Within r²SCAN on HSE06 geometries, a nearest-neighbor $\mathrm{Cu_{i}}$–$\mathrm{N_{O}}$ pair in α-quartz O$_2$Si (P3$_2$21, #154) (charge +2, spin 1, about C1 symmetry, nucleus: O with 2 Si at 1.59 to 1.63 Å, 2.61 Å from the atom with the most spin) is found to have an e²qQ/h for ¹⁷O of -4.67 MHz and a spin density integrated over the atom's Voronoi cell of 0.052 electrons.
A nearest-neighbor $\mathrm{V_{O}}$–$\mathrm{V_{Hf}}$ pair in polar orthorhombic HfO$_2$ (Pca2$_1$, #29) (charge -3, spin 1/2, on the O site with 3 Hf at a mean 2.10 Å, about C1 symmetry, nucleus: O with 4 Hf at 2.11 to 2.30 Å, 2.22 Å from the atom with the most spin) was studied in r²SCAN on HSE06 geometries (remark: the electron may be partly the host's own), where its e²qQ/h for ¹⁷O equals -1.26 MHz and its spin density integrated over the atom's Voronoi cell equals 0.083 electrons.
A $\mathrm{Au_{Zn}}$ center in zincite (OZn) (charge 0, spin 1/2, about Cs symmetry, nucleus: O with 4 Zn at 1.98 Å, 3.23 Å from the atom with the most spin) was studied in DD-PBE0 on HSE06 geometries, where its e²qQ/h for ¹⁷O equals -0.46 MHz and its spin density integrated over the atom's Voronoi cell equals 0.009 electrons.
Within r²SCAN on HSE06 geometries, N on O's site next to a vacancy of Ga in β-Ga2O3 (C2/m) (charge +3, spin 1/2, on the Ga site with 4 O at a mean 1.84 Å and the O site with 3 Ga at a mean 1.91 Å, about Cs symmetry, nucleus: O with 1 N at 1.33 Å and 1 Ga at 1.98 Å, 1.33 Å from the atom with the most spin, mean of 2 alike) is found to have an e²qQ/h for ¹⁷O of -14.6 MHz and a spin density integrated over the atom's Voronoi cell of 0.155 electrons.
Within r²SCAN on HSE06 geometries, a nearest-neighbor $\mathrm{H_{i}}$–$\mathrm{N_{O}}$ pair in cassiterite (O$_2$Sn) (charge +1, spin 1/2, about Cs symmetry, nucleus: O with 3 Sn at 2.06 to 2.07 Å, 2.93 Å from the atom with the most spin, mean of 2 alike) (remark: a lower, rearranged state exists) is found to have an e²qQ/h for ¹⁷O of 6.13 MHz and a spin density integrated over the atom's Voronoi cell of 0.008 electrons.
A $\mathrm{Ge_{Hf}}$ center in zircon-type HfO$_4$Si (charge -1, spin 1/2, about C2v symmetry, nucleus: O with 1 Si at 1.62 Å, 1 Ge at 2.17 Å and 1 Hf at 2.18 Å, 2.17 Å from the atom with the most spin, mean of 2 alike) was studied in r²SCAN on HSE06 geometries (remark: this charge is never the stable one), where its e²qQ/h for ¹⁷O equals 3.37 MHz and its spin density integrated over the atom's Voronoi cell equals 0.083 electrons.
A vacancy of O next to a vacancy of O in HfZrO4 (Pc) (polar orthorhombic phase, Hf and Zr in alternate (001) planes, charge +1, spin 1/2, on the O site with 1 Hf and 2 Zr at a mean 2.11 Å and the O site with 2 Hf and 2 Zr at a mean 2.19 Å, about C1 symmetry, nucleus: O with 2 Zr at 2.14 to 2.15 Å and 2 Hf at 2.15 to 2.29 Å, 2.14 Å from the atom with the most spin) was studied in r²SCAN on HSE06 geometries, where its e²qQ/h for ¹⁷O equals -1.23 MHz and its spin density integrated over the atom's Voronoi cell equals 0.014 electrons.
A $\mathrm{V_{O}}$ center in rock-salt MgO (charge +1, spin 1/2, about Oh symmetry, nucleus: O with 6 Mg at 2.10 to 2.11 Å, 3.57 Å from the atom with the most spin, mean of 24 alike) was studied in r²SCAN on HSE06 geometries, where its e²qQ/h for ¹⁷O equals -0.04 MHz and its spin density integrated over the atom's Voronoi cell equals 0.000 electrons.